water-solvated SiF3-SbH2, before any attack on the bond shown by the dash by B3LYP-D4/C-PCM → r(Si–Sb_leaving) 2.571 Å
α-quartz silicon(IV) oxide, O self-interstitial paired with a Zr substitutional on Si, net spin 1 μB at charge -1 and 0 μB at charge -2, in a metastable form at charge -2 by DFT-HSE06 (remark: other motions may carry the capture; the carrier changes its orbital on the way; one vibration describes it poorly; such barriers missed their lab check, and real ones can be far lower) → ΔEb for h⁺ capture (Marcus), initial charge state -2 0.52 eV
Al_2 cluster on a 1T-SnS2 monolayer, unreacted with the surface by DFT-PBEsol (remark: the same calculation in r2SCAN+rVV10 missed its lab check; rests on an intact structure that is metastable against reacting with the surface) → flat-lying to heaped or upright conversion energy 0.83 eV
aqueous [Rh(SO4)(H2O)5]⁺, octahedral, singlet, ligand bound by 1 sulfuryl O; ligand, in any protonation state: sulfate by B3LYP-D4/C-PCM with no outer waters → Rh–sulfuryl O bond length 2.011 Å, shortest Rh–O(aqua) bond length 2.039 Å, length of the longest rhodium–water bond 2.077 Å
wurtzite ZnS containing 16.7 at.% magnesium relative to total cations, stress-free, one quasi-random Zn40Mg8S48 cell, single domain by r2SCAN+rVV10 (remark: not checked against measurements) → elastic stiffness C11 121 GPa, elastic stiffness C12 60 GPa, elastic stiffness C13 48 GPa, elastic stiffness C33 141 GPa, elastic stiffness C44 26 GPa
dissociation step Al(CH3CH(CH2)CH3)Cl2_ads → Al(CH3CH(CH2)CH3)Cl_ads + Cl_ads at the Al-terminated (10-11) facet of Ni2Al3 by r2SCAN+rVV10//rev-vdW-DF2 (remark: this method puts whole depositions too far uphill) → surface reaction energy ΔE, each adsorbate in its own cell 0.11 eV
GeH4 adsorbed on hydroxylated rutile SnO2(110), with 4.7 terminal OH and 4.7 bridging OH per nm², coverage 0.78 per nm², intact by ωB97M-V//r2SCAN+rVV10 (remark: not checked against measurements; depends on the slab's thickness) → electronic adsorption energy ΔE_ads, exothermic negative -0.27 eV
dimerized Ge(100) (2×1) fully covered by OH/H pairs, one per dimer, with the OH groups in line along one side of the row, surface O atom (bonded to H, and to Zr of the adsorbate; donating an H bond to Cl; level with the adsorbate-free surface's top heavy atom) beside reacted ZrCl4 (split into Cl3HOZr (with OH from the slab, on O) and Cl (on Ge)), coverage 0.78 per nm² by PBEsol ΔSCF on r2SCAN+rVV10 geometries (remark: its lab check passed, but had no case like this; other products may be lower) → binding energy Eb of the oxygen 1s level with respect to the vacuum level of the surface without adsorbates (calibrated to one measured line) 535.97 eV